Q: What does DFT (LDA) give for Na₂HCl (R3̄m, rhombohedral) (+1% biaxial strain in the (0001) plane)?
A: The volume per atom is 17.4 Å3/atom.